1. ordered Hf$_{1.5}$Zr$_{0.5}$Rh (No. 123), constrained to the Hf$_{3}$TaRh$_{2}$ lattice: DFT-PBEsol ab-plane electron-phonon resistivity at room temperature 28.40 micro-ohm cm, e-ph resistivity at room temperature (I ∥ c) 59.71 micro-ohm cm, electron-phonon coupling strength λ 0.624, conduction-electron mean free path at room temperature 3.938 nm